one incorporated water molecule, molecular or as an OH pair, in amorphous Ga-Zn-O with atomic ratio Ga:Zn = 5:1, at a site beside a void where it rests at charge 0 as a whole molecule, with O bonded to Ga at 1.96 Å by HSE06 (relaxed in HSE06) (remark: a learned potential made the glass; not checked against measurements, and a related check on crystals missed; one site in one model) → relative energy of the two-OH form (intact molecule taken as zero) 0.16 eV
amorphous In-Ga-Zn oxide (In:Ga:Zn = 1:4:1), O atom (neighbours Ga at 1.84 Å (which has 4 O), Zn at 2.04 Å (5 O), Ga at 2.18 Å (5 O), In at 2.27 Å (6 O)), defect-free, quenched sample 5, 1 eV broadening, energy scale calibrated to ZnO's measured peak by r2SCAN with a full core hole (remark: not checked against measurements; a learned potential made the glass) → O K-edge XANES peak height (absolute cross section, peak 1 of 2) 1.08 Mb, maximum cross-section σ$_{max}$ of O K-edge absorption peak 2 of 2 1.03 Mb
H$_{2}$_ad → 2 H_ad on Ir(211) with a preadsorbed F layer of 14.6 atoms nm⁻², in-plane cell area 1.09 nm² by harmonic transition-state theory on optB88-vdW//rev-vdW-DF2 (remark: the same calculation in rev-vdW-DF2 missed its lab check on clean surfaces' barriers; the layer has a lower arrangement that the search missed; the layer rearranges into a higher form than its reference, and a lower one may exist; getting through the layer probably has a higher barrier) → log10(k$_{f}$/s⁻¹) at 200 °C 6.3, log10(k$_{f}$/s⁻¹) at 300 °C 6.9, log10(k$_{f}$/s⁻¹) at 400 °C 7.3, log10 of the reactive uptake coefficient at 300 °C, excluding site blocking by the layer -4.2
SiH3 adsorbed on Si-terminated IrSi(011) (axes b < a < c) precovered with 8.9 CH3 per nm², in-plane cell area 1.57 nm² by rev-vdW-DF2 (remark: the layer has a lower arrangement that the search missed) → closest Si(ads)–Ir(surf) contact 2.32 Å, closest H(ads)–Ir(surf) contact 1.70 Å, largest Si-H bond length inside the adsorbate 1.75 Å
pristine copper (111) substrate, C atom (bonded to 3 H and N; one of 4 alike) of intact adsorbed SiH2(NMe2)2, θ = 1.14 nm⁻² by r2SCAN on r2SCAN+rVV10 geometries (remark: the hole is probably overscreened in this small cell) → Bader charge on core-ionised C, counting the hole's positive charge -0.77 e, change in adsorbate Bader electron population from the ground state to the core-hole state (overestimates electron transfer) 0.54
beta-gallium oxide, Mg$_{Ga}$–Mg$_{Ga}$, charge +1, spin 3/2, on the Ga site with 6 O at a mean 2.00 Å and the Ga site with 6 O at a mean 2.00 Å, about C1 symmetry, nucleus: O with 2 Ga at 1.91 to 2.12 Å and 1 Mg at 2.15 Å, with the most spin by DD-PBE0 on HSE06 geometries → isotropic hyperfine interaction with the oxygen-17 nucleus -17.7 MHz, ¹⁷O dipolar hyperfine coupling T (A∥ = a$_{iso}$ + 2T) -43.8 MHz, electric quadrupole interaction constant eQV_zz/h of O-17 -14.5 MHz, net unpaired spin inside the atomic Voronoi polyhedron 0.894 electrons
RhAl (space group Pm-3m), Cr migration by the vacancy mechanism, on Rh's site, paired with a vacancy of Rh by r²SCAN (remark: not checked against measurements; an upper bound; activation energies built on it missed their lab check) → E$_{m}$ (3D) 3.67 eV, peak energy of the highest impurity–vacancy exchange step, measured from the most strongly bound impurity–vacancy pair 3.04 eV
bare monoclinic HfO2(-111), Co atom (in C12H10Co2O6; bonded to 6 C and Co) of reacted dicobalt hexacarbonyl tert-butylacetylene (rearranged), coverage 0.76 per nm² by r2SCAN ΔSCF on r2SCAN+rVV10 geometries (remark: not checked against measurements; other products may be lower; less sure, as electrons probably drifted into a level that the hole pulls down; less sure for a transition metal in a compound) → core-level Co 2p3/2 binding-energy shift (relative to Co bonded to 5 C and Co in gaseous CCTBA) -0.19 eV, final-state (screening) part of the Co 2p3/2 shift (relative to Co bonded to 5 C and Co in gaseous CCTBA) -1.01 eV
amorphous oxide of In and Ga in the atomic ratio 2:1, H atom (of a hydroxyl; nearest O at 0.994 and 1.74 Å; its O has Ga at 1.92 Å (which has 4 O), Ga at 2.17 Å (5 O), In at 2.37 Å (6 O)) at interstitial H (charge +1; as a hydroxyl; nearest metals Ga at 2.2 Å, Ga at 2.5 Å, In at 2.7 Å, In at 2.8 Å and Ga at 2.8 Å) by HSE06 on r2SCAN geometries (remark: such values missed their lab check, which had only other elements; a learned potential made the glass) → ²H quadrupole coupling C_Q (eQV_zz/h) 0.210 MHz, asymmetry η$_{Q}$ of the quadrupole coupling tensor 0.10
sapphire (alumina), Zn$_{Al}$–C$_{Al}$, charge -1, spin 1/2, about C1 symmetry, nucleus: O with 1 C at 1.36 Å, 1 Zn at 2.02 Å and 2 Al at 2.06 to 2.15 Å, 1.36 Å from the atom with the most spin by r2SCAN on HSE06 geometries (remark: in a test radical the isotropic part was over 25% off the all-electron value) → isotropic hyperfine interaction with the oxygen-17 nucleus -23.8 MHz, ¹⁷O dipolar hyperfine coupling T (A∥ = a$_{iso}$ + 2T) -14.3 MHz
gas-phase oxidative addition Cu(hfac) + N2H4 → Cu(hfac)(NH2)2, hfac: hexafluoroacetylacetonate by ωB97X-D3(BJ) → Hirshfeld atomic charge on copper in reactant 1 0.47 e, N–N distance of the second reactant's reacting bond 1.42 Å, Mayer bond order of the reactive nitrogen–nitrogen bond in reactant 2 1.08, net atomic charge of the reacting N in reactant 2 by Hirshfeld partitioning -0.23 e
CH$_{3}$C(CH$_{2}$)CH$_{3}$ adsorbate on NiAl(100), Al-terminated by detailed balance with unit sticking on rev-vdW-DF2 (remark: this method missed its lab check on binding energies) → base-10 logarithm of the desorption rate constant in s⁻¹ at 200 °C 0.7, base-10 logarithm of the desorption rate constant in s⁻¹ at 300 °C 3.6, base-10 logarithm of the desorption rate constant in s⁻¹ at 400 °C 5.6
amorphous mixed oxide of indium, gallium and zinc in the atomic proportions 3:2:1, In atom (bonded to 6 O; to 5 O without the defect; 3.72 Å from the defect) at an O vacancy holding one H (charge -1; as H on metal; the missing O was bonded to 1 In, 2 Ga and 1 Zn; nearest metals Ga at 1.8 Å, In at 1.9 Å, Ga at 2.3 Å, Zn at 2.3 Å and Ga at 3.5 Å) by r²SCAN (remark: not checked against measurements; a learned potential made the glass; metals trap two of the electrons, and in HSE06 such forms are almost never as stable as charge +1; without the cell's charged background, about 0.2 eV higher per unit of positive charge; with the core hole its sign may differ) → initial-state chemical shift of the In 1s binding energy from its mean in the defect-free film -0.10 eV, initial-state In 1s core-level shift (CLS) from the same atom's binding energy in the pristine structure 0.02 eV
subsurface interstitial S under the Pt(111) surface, 2.1 S atoms/nm², most stable site up to 2.15 Å deep by r2SCAN+rVV10 on rescaled rev-vdW-DF2 geometries (remark: the same calculation in rev-vdW-DF2 missed its lab check on pure metals) → energy of absorption of sulfur with respect to gaseous H$_{2}$S minus H$_{2}$ (negative when exothermic) 0.67 eV, energy with respect to surface-adsorbed S 2.83 eV
aqueous reaction of water with the SiO$_{2}$ model cluster Si(OH)$_{2}$F-OSi(OH)$_{3}$ that breaks the Si–O bond, pure water, 4 explicit water molecules added, via the associative pathway by PBE0-D3(BJ)/SMD//B3LYP-D4 (remark: this method missed its lab check) → Int3 adduct free energy vs. free reactants (25 °C) 46.1 kJ mol⁻¹, Gibbs free energy of the fourth transition state (Si-O bond cleavage) relative to the separated reactants at 25 °C 51.4 kJ mol⁻¹, Gibbs free energy change from the separated reactants to the product complex at 25 °C 14.4 kJ mol⁻¹
O adatoms on Al/Cu-terminated η2-CuAl(001), axes b < c < a, in-plane cell area 1.23 nm² by RPBE//rev-vdW-DF2 (remark: not checked against measurements; lies above a mixture of thinner and denser layers in rev-vdW-DF2) → E$_{form}$ per adsorbate (mean, 2.4 nm⁻², O$_{2}$(g) reference) -3.40 eV
amorphous mixed oxide of indium, gallium and zinc in the atomic proportions 1:1:4, Zn atom (bonded to 4 O; to 3 O without the defect; 2.59 Å from the defect) at an O vacancy holding two H (charge +2; as one H on metal and a hydroxyl; the missing O was bonded to 1 In, 1 Ga and 2 Zn; nearest metals Ga at 1.9 Å, Zn at 2.0 Å, In at 2.6 Å, Ga at 3.3 Å and Zn at 3.5 Å) by r²SCAN (remark: not checked against measurements; a learned potential made the glass; the structure isn't a minimum in HSE06; without the cell's charged background, about 0.2 eV higher per unit of positive charge; with the core hole its sign may differ) → initial-state chemical shift of the Zn 1s binding energy from its mean in the defect-free film 0.50 eV, initial-state Zn 1s core-level shift (CLS) from the same atom's binding energy in the pristine structure 0.06 eV
tetragonal SrTiO3 (space group I4/mcm), Rh on Ti's site, net spin 1 μB at charge 0 and 0 μB at charge -1 by HISS + one-dimensional multiphonon theory with HSE06 coupling (remark: depends on the cell's size; may include a distortion of the host itself; such values missed their lab check badly, and real capture can be far faster) → direct non-radiative multiphonon capture cross-section for electrons at 300 K, defect initially in charge state 0 6.5e-21 cm²
NiSi$_{2}$ (nickel disilicide) (space group Fm-3m, no. 225), aluminum atoms randomly occupying silicon lattice sites, 4% of Si sites, equivalent to 2.9 per 100 total lattice sites by LDA on PBEsol geometries → DOS at E$_{F}$ 0.25 states/(eV atom)
interstitial H in amorphous In-Sn-Zn oxide (In:Sn:Zn = 3:1:2), mean over samples by HISS + transition-state theory with r2SCAN prefactors (remark: a learned potential made the glass; the activation energy is too high, to judge by measurements on In-Ga-Zn oxides) → log10 of the effective defect diffusivity in cm²/s at 100 °C, Fermi level at the conduction band minimum, including trapping at charge -1 -17.3, log10 of the effective defect diffusivity in cm²/s at 200 °C, Fermi level at the conduction band minimum, including trapping at charge -1 -14.0, log10 of the effective defect diffusivity in cm²/s at 300 °C, Fermi level at the conduction band minimum, including trapping at charge -1 -11.9, log10 of the effective defect diffusivity in cm²/s at 400 °C, Fermi level at the conduction band minimum, including trapping at charge -1 -10.4
beta-silicon nitride, Ge$_{Si}$–Ge$_{Si}$, charge -1, spin 1/2, about C1 symmetry, nucleus: N with 2 Si at 1.66 to 1.69 Å and 1 Ge at 1.93 Å, 1.93 Å from the atom with the most spin by DD-PBE0 on HSE06 geometries (remark: this charge is never the stable one) → ¹⁴N Fermi contact hyperfine constant 90.0 MHz, nitrogen-14 anisotropic hyperfine parameter (A∥ − a)/2 7.32 MHz, C$_{Q}$(¹⁴N) -1.86 MHz, net unpaired spin inside the atomic Voronoi polyhedron 0.168 electrons
amorphous oxide of Ga and Zn in the atomic ratio 2:1, 13 O atoms (those within 4 Å of the defect) at an O vacancy holding one H (charge +1; as H on metal; the missing O was bonded to 2 Ga and 2 Zn; nearest metals Ga at 1.7 Å, Ga at 2.2 Å, Zn at 2.5 Å, Zn at 2.5 Å and Zn at 2.9 Å) by r²SCAN (remark: not checked against measurements; a learned potential made the glass; without the cell's charged background, about 0.2 eV higher per unit of positive charge) → average initial-state O 1s core-level binding energy shift relative to the same atoms in the defect-free structure 0.25 eV
fully CH$_{3}$-terminated Si(111) surface, one impact of a neutral 25 eV Ar atom, incident along the surface normal, aim point 0.1 Å from the topmost Si, trajectory 0.96 Å from one H (2.3 Å above the top) and 0.99 Å from another H (2.3 Å above the top), T = 0 K by r2SCAN+rVV10 on r2SCAN geometries (remark: not checked against measurements; a longer run might end differently; one trajectory, not a mean) → ΔE from the pre-impact slab and free projectile to the relaxed slab and everything that left it, at rest 6.14 eV
α-cristobalite SiO2(101) with 4.9 single silanols per nm², band of the O-H stretch of hydrogen-bonded OH bonded to Ge (the higher in wavenumber of 2 such; one mode per cell) at the reacting site before the step Ge-O-H* + HfCl4 → Ge-O-HfCl3* + HCl (earlier: GeCl4 binds at O-H and loses Cl as HCl, then H2O replaces the grafted group's Cl with OH, releasing HCl (three times)), 1.6 nm² cell by GGA-PBEsol (remark: not checked against measurements; rough, from few k-points) → in-plane infrared intensity I$_{x}$ + I$_{y}$ per cell 1600 km/mol